Within HSE06, a normal near-interface Si-Si bond with Cl introduced at the site in model 2 of the SiO$_2$/Si(001) stack (located in Si, interface 1 at a distance of 1.9 Å) (remark: one site in one model; a metastable level; the passivant doesn't stay bonded at the defect; a lower state of another sort isn't counted; this method missed its lab check) is found to have a transition level above valence band of Si (0/-1) of 0.21 eV.